Q: What does r2SCAN+D3(BJ)-ATM give for Al3GaN3P (Cm)?
A: The energy of mixing from Ga4N3P and Al4N3P in the Cm structure is 4.947 meV/atom.